DFT results

When orthorhombic Cd2HgS2Se (space group Imm2) is calculated with PET-MAD-S 1.6 (machine-learned potential), the incompressibility is 55 GPa.

We ran DFT (LDA) on cubic Mg3SbH3 (space group Pm-3m) and found that its electron effective mass m* is 0.22 m_e.